Simulation summary

- 3C-SiC, C-site N neighboring a C-site vacancy, 3C polytype, charge 0, Cs symmetry, atom: the defect's N, with 3 Si as neighbours: r2SCAN highest single-atom vibrational wavenumber with all other atoms frozen 714 cm^-1, ν̃_E (intermediate-stiffness axis, all other atoms fixed) 700 cm^-1, lowest vibrational wavenumber from the single-atom partial Hessian (all other atoms frozen) 449 cm^-1
- baddeleyite (ZrO2), Zr-site Mg neighboring O-site N, charge +3, at a 3-fold site of O, C1 symmetry, atom: the defect's N, with 2 O and 2 Zr as neighbours: r2SCAN highest single-atom vibrational wavenumber with all other atoms frozen 1016 cm^-1, ν̃_E (intermediate-stiffness axis, all other atoms fixed) 969 cm^-1, lowest vibrational wavenumber from the single-atom partial Hessian (all other atoms frozen) 336 cm^-1
- wurtzite GaN (P63mc), B on Ga's site next to B on Ga's site, charge +1, C1 symmetry, atom: the defect's B with the shorter distance to its nearest N, with 3 N as neighbours: r2SCAN (remark: further local modes may be missing) highest single-atom vibrational wavenumber with all other atoms frozen 818 cm^-1, ν̃_E (intermediate-stiffness axis, all other atoms fixed) 806 cm^-1, lowest vibrational wavenumber from the single-atom partial Hessian (all other atoms frozen) 647 cm^-1
- monoclinic HfO2, Hf-site Li, charge -3, C1 symmetry, atom: the defect's Li, with 4 O as neighbours: HSE06 at r2SCAN's lattice highest single-atom vibrational wavenumber with all other atoms frozen 397 cm^-1
- BN (F-43m), Mg on B's site next to interstitial H, charge -2, Cs symmetry, atom: the defect's H, with 1 B and 1 Mg as neighbours: r2SCAN highest single-atom vibrational wavenumber with all other atoms frozen 2778 cm^-1, ν̃_E (intermediate-stiffness axis, all other atoms fixed) 2107 cm^-1, lowest vibrational wavenumber from the single-atom partial Hessian (all other atoms frozen) 1711 cm^-1
- zinc-blende InP (F-43m, cubic), interstitial H neighboring interstitial H, charge 0, D2d symmetry, atom: the other of the defect's two H, with 1 H as neighbours: r2SCAN highest single-atom vibrational wavenumber with all other atoms frozen 2969 cm^-1, ν̃_E (intermediate-stiffness axis, all other atoms fixed) 655 cm^-1, lowest vibrational wavenumber from the single-atom partial Hessian (all other atoms frozen) 269 cm^-1
- CuAu-I ordered InGaAs2 (P-4m2, tetragonal), Ga-site Si neighboring an In-site vacancy, In and Ga in alternate (001) planes (the real alloy is mostly random), charge 0, C1 symmetry, atom: the defect's Si, with 4 As as neighbours: r2SCAN (remark: a nearby empty level may soften the modes too much) highest single-atom vibrational wavenumber with all other atoms frozen 326 cm^-1, ν̃_E (intermediate-stiffness axis, all other atoms fixed) 313 cm^-1, lowest vibrational wavenumber from the single-atom partial Hessian (all other atoms frozen) 306 cm^-1
- corundum (Al2O3), O-site S, charge 0, C2 symmetry, atom: the defect's S, with 4 Al as neighbours: PBEsol at r2SCAN's lattice highest single-atom vibrational wavenumber with all other atoms frozen 579 cm^-1
- wurtzite AlN (P6_3mc, hexagonal), Al-site Si neighboring Al-site Y, charge 0, C1 symmetry, atom: the defect's Si, with 4 N as neighbours: HSE06 at r2SCAN's lattice highest single-atom vibrational wavenumber with all other atoms frozen 565 cm^-1
- zinc-blende GaP (F-43m, cubic), P-site N neighboring Ga-site Si, charge 0, C3v symmetry, atom: the defect's N, with 1 Si and 3 Ga as neighbours: r2SCAN highest single-atom vibrational wavenumber with all other atoms frozen 481 cm^-1, ν̃_E (intermediate-stiffness axis, all other atoms fixed) 363 cm^-1, lowest vibrational wavenumber from the single-atom partial Hessian (all other atoms frozen) 362 cm^-1
- diamond cubic Si (Fd-3m), S on Si's site next to interstitial Ni, charge +2, C1 symmetry, atom: the defect's S, with 1 Ni and 4 Si as neighbours: HSE06 at r2SCAN's lattice Einstein wavenumber ν̃_E in the stiffest direction with the remaining atoms held fixed (supercell of 64 sites, one k-point) 339 cm^-1
- tetragonal HfSiO4 (I4_1/amd, tetragonal), Si-site B neighboring an O-site vacancy, charge +1, Cs symmetry, atom: the defect's B, with 3 O as neighbours: r2SCAN highest single-atom vibrational wavenumber with all other atoms frozen 1091 cm^-1, ν̃_E (intermediate-stiffness axis, all other atoms fixed) 980 cm^-1, lowest vibrational wavenumber from the single-atom partial Hessian (all other atoms frozen) 652 cm^-1